Simulation summary

| compound | case | theory | remark | ¹⁷O NMR quadrupolar coupling parameter C_Q [MHz] |
|---|---|---|---|---|
| amorphous InGaZnO4 generated with a cooling rate of 3 K/ps | O atom (bonded to 1 In, 1 Ga and 1 Zn; to 1 In, 2 Ga and 1 Zn without the defect; 2.59 Å from the defect) at interstitial H (charge -1; as a hydroxyl; nearest metals Ga at 2.4 Å, Ga at 2.4 Å, Zn at 2.5 Å, In at 3.1 Å and In at 3.2 Å) | LAK on r2SCAN geometries | such values missed their lab check; a learned potential made the glass; metals trap two of the electrons, and in HSE06 such forms are almost never as stable as charge +1; includes a lasting rearrangement of the glass | 4.56 |